At the Meep, on r²SCAN level, orthorhombic copper silicide CuSi (Immm, #71) shows a wire-grid extinction ratio at 365 nm of 25.1 dB and a wire-grid transmittance at 365 nm of 65 %.

At the r2SCAN meta-GGA level, monoclinic iron niobium telluride FeNbTe3 (P21/m, #11) shows a largest atomic moment of 2.89 μB, a magnetisation of 0.00 T and a lead of parallel spins over the best other order of -57 meV per magnetic atom.

According to G₀W₀@r²SCAN, with spin-orbit coupling where it matters, averaged at 300 K, over all directions, orthorhombic barium strontium zirconium oxide BaSrZr2O6 (Cmmm, #65) has a mean electron mass by G0W0 of 0.539 mₑ.

According to r2SCAN meta-GGA, Sr6N3I2Br (P-3m1) has a theoretical band gap of 2.27 eV.

According to G₀W₀@r²SCAN, C40 HfSn2 has a lifetime of electrons at 2 eV by G0W0 of 13.07 fs, an inelastic mean free path of electrons at 2 eV by G0W0 of 5.6 nm, an inelastic mean free path of electrons at 5 eV by G0W0 of 0.9 nm, a lifetime of holes at 2 eV by G0W0 of 7.1 fs and an inelastic mean free path of holes at 2 eV by G0W0 of 3.8 nm.

At the HSE06 with spin-orbit coupling where it matters level, trigonal Tl2SnAs2S6 (P-3, #147) shows a mean electron effective mass of 0.36 electron masses.

At the r2SCAN meta-GGA level, cubic Ba2IrSiO6 (Fm-3m, #225) shows a volume of 11.9 Å³ per atom.

According to vdW-DF3-opt2, orthorhombic hafnium boride Hf3B4 (Immm, #71) has a formation energy of -0.87 eV per atom.

At the r2SCAN meta-GGA level, hexagonal hafnium aluminum carbide Hf3Al3C5 (P63/mmc, #194) shows a theoretical band gap of 0.00 eV.

According to r2SCAN meta-GGA, cubic Sr3Sb4O12 (Im-3m, #229) has a root-mean-square Fermi velocity of 8.66 10⁵ m/s, a plasma frequency along a of 3.20 eV, a plasma frequency along b of 3.20 eV and a plasma frequency along c of 3.20 eV.

At the r2SCAN meta-GGA level, the hexagonal scandium palladium germanide ScPdGe (10-10) surface (P-62m, #189) shows a surface energy of 1.64 J/m².

At the r2SCAN meta-GGA level, the orthorhombic strontium cadmium oxide SrCd3O4 (010) surface (Cmmm, #65) shows a surface energy of 0.67 J/m².

At the r2SCAN meta-GGA level, lithium-intercalated graphite (LiC6) (wavelength: 633, thickness: 10) shows a redness a* of -13, a yellowness b* of 35, a chroma C* of 37, a share of sunlight that a flat surface absorbs of 32 %, a transmittance of daylight through a film 10 nm thick of 92 % and a width of the hyperbolic range of photon energy of 1.09 eV.

At the r²SCAN+D4, from the optical spectrum level, La3Pt4 (R-3) shows a plasma energy of the free electrons of 2.48 eV.

At the Boltzmann equation in r²SCAN+rVV10 level, tetragonal gallium tin telluride Ga2SnTe (I-42d, #122) shows a share of the lattice thermal conductivity that is tunnelling between modes at 300 K by the Boltzmann equation in r2SCAN of 2.00 %, a ratio of the best direction's lattice thermal conductivity to the worst's at 300 K by the Boltzmann equation in r2SCAN of 1.15, a lattice thermal conductivity in its worst direction at 300 K by the Boltzmann equation in r2SCAN of 8.45 W/(m K), a mean width of the phonons, as a share of their frequency, at 300 K by the Boltzmann equation in r2SCAN of 1.20 % and a mean lattice thermal conductivity at 300 K by the Boltzmann equation in r2SCAN of 9.29 W/(m K).

At the r²SCAN, from the optical spectrum level, Ta3Si (P42/n) shows a plasma energy of the free electrons of 1.69 eV.